{"compound": "a-Ge0.81W0.14Ga0.05O2.12", "method": "r²SCAN with HSE06's shift", "remark": "a learned potential made the glass", "calculated E_Tauc [eV]": 4.622, "real part of the refractive index at 633 nm": 1.698}
{"compound": "a-Ge0.42Se0.58", "method": "r²SCAN with HSE06's shift", "remark": "a learned potential made the glass; this method failed a lab check: Tauc gap, between like materials", "calculated E_Tauc [eV]": 1.278}
{"compound": "a-Zn0.66In0.17W0.17O1.42", "method": "r²SCAN with HSE06's shift", "remark": "a learned potential made the glass", "calculated E_Tauc [eV]": 3.200, "real part of the refractive index at 633 nm": 2.054}
{"compound": "amorphous silicon magnesium oxynitride (Mg/(Si+Mg) = 0.36, N/(N+O) = 0.63)", "method": "r²SCAN with HSE06's shift", "remark": "a learned potential made the glass", "calculated E_Tauc [eV]": 4.703, "real part of the refractive index at 633 nm": 1.864}